Simulation summary

one Al atom on free-standing graphene with a divacancy rebuilt as three pentagons and three heptagons, at the transition state for passing through by r2SCAN+rVV10 -> out-of-plane distance from the center plane of the sheet 0.74 Å, Bader charge on the Al atom 2.27 e, Al magnetic moment (Hirshfeld) 0.00 μ_B, total magnetic moment 0 μ_B, d$_{min}$(Al–C) 1.85 Å, deformation energy of the sheet 8.31 eV